formula, system, method, remark, result
S on O's site near the interface of amorphous Al2O3 on monolayer MoS2, "6.6 Å into the amorphous Al2O3 from interface 1, at a site bonded to 3 Al", HSE06+D3(BJ), one site in one model; includes a wider rearrangement of the stack; this method missed its lab check, "disproportionation energy U_eff for 2 D^q → D^(q+1) + D^(q−1), q = +1 -1.74 eV"
Ge vacancy near the interface of coherently strained Si0.5Ge0.5 on a Si(001) substrate, "2.1 Å into the Si0.5Ge0.5 from interface 1, at a site bonded to 4 Si", TASK, one site in one model; a nearby site is lower; a lower state of another sort isn't counted; not converged with the cell's size; the same calculation in HSE06 missed its lab check, "disproportionation energy U_eff for 2 D^q → D^(q+1) + D^(q−1), q = -1 -0.09 eV"